Sr₂ZrTiO₆ [I4/m]
functional: DFT-PBE
crystallographic density D_x: 5.176 g/cm^3
average nearest-neighbor distance: 2.125 angstrom
lattice parameter a: 5.683 angstrom
c: 8.152 angstrom
minimum distance from Ti to any other atom: 1.983 angstrom

ZrSi [Pm3̄m]
functional: DFT-PBEsol
crystallographic density D_x: 5.607 g/cm^3
average nearest-neighbor distance: 2.842 angstrom
lattice parameter a: 3.281 angstrom
minimum distance from Zr to any other atom: 2.842 angstrom
observed: ZrSi (phase not stated): density = 5.56 g/cm³ (X-ray)

CaMnFeP₂ [I4̄m2]
functional: DFT-PBEsol
crystallographic density D_x: 4.970 g/cm^3
average nearest-neighbor distance: 2.367 angstrom
lattice parameter a: 3.836 angstrom
c: 9.664 angstrom
mean distance d_avg of the 4 nearest atoms from the Fe site: 2.203 angstrom

RuIrCuPt [P4mm]
functional: DFT-PBEsol
crystallographic density D_x: 16.96 g/cm^3
average nearest-neighbor distance: 2.628 angstrom
lattice parameter a: 2.704 angstrom
c: 7.388 angstrom
mean distance d_avg of the 8 nearest atoms from the Pt site: 2.678 angstrom

Pb₂SiN₄ [Imma]
functional: DFT-PBEsol
crystallographic density D_x: 9.198 g/cm^3
average nearest-neighbor distance: 2.011 angstrom
lattice parameter a: 6.224 angstrom
b: 6.425 angstrom
c: 9.003 angstrom
mean first-shell distance at the Pb site: 2.231 angstrom

BAlN₂ [P6̄m2]
functional: DFT-PBEsol
crystallographic density D_x: 3.203 g/cm^3
average nearest-neighbor distance: 1.705 angstrom
lattice parameter a: 2.954 angstrom
mean distance d_avg of the 3 nearest atoms from the B site: 1.705 angstrom

B1 SrSe, +3% (001) biaxial strain
functional: DFT-PBEsol
crystallographic density D_x: 4.422 g/cm^3
average nearest-neighbor distance: 3.073 angstrom
shortest Sr–X distance (X in the first shell): 3.073 angstrom
maximum first-shell Sr–neighbour separation r_max: 3.191 angstrom
strain perpendicular to the (001) plane: -0.811 %
observed: unstrained SrSe (Fm-3m): density = 4.54 g/cm³

altaite (PbTe)
functional: DFT-PBE
crystallographic density D_x: 7.899 g/cm^3
average nearest-neighbor distance: 3.277 angstrom
lattice parameter a: 6.554 angstrom
mean distance d_avg of the 6 nearest atoms from the Pb site: 3.277 angstrom
observed: density = 8.16 g/cm³ (altaite, 293 K), a = 6.45 Å (286 K)

CaSrHf2O6 [P4/mmm]
functional: DFT-PBEsol
crystallographic density D_x: 7.123 g/cm^3
average nearest-neighbor distance: 2.206 angstrom
lattice parameter a: 5.764 angstrom
c: 4.075 angstrom
mean distance d_avg of the 12 nearest atoms from the Ca site: 2.877 angstrom

Mg₂LiPd [Fm3̄m]
functional: DFT-PBE
crystallographic density D_x: 3.941 g/cm^3
average nearest-neighbor distance: 2.809 angstrom
lattice parameter a: 6.487 angstrom
mean distance d_avg of the 8 nearest atoms from the Li site: 2.809 angstrom

Rb₄Ca₃CdCl₁₂ [Im3̄m], uniaxially strained by +0.75% along [001]
functional: DFT (LDA)
crystallographic density D_x: 2.958 g/cm^3
average nearest-neighbor distance: 2.797 angstrom
shortest Cd–X distance (X in the first shell): 2.553 angstrom
maximum first-shell Cd–neighbour separation r_max: 2.578 angstrom
average lateral strain: -0.117 %

Sc₆TeSe₅ [P3m1]
functional: PBE+D3(BJ)
crystallographic density D_x: 4.866 g/cm^3
average nearest-neighbor distance: 2.695 angstrom
lattice parameter a: 3.789 angstrom
c: 21.74 angstrom
mean first-shell distance at the Sc site: 2.785 angstrom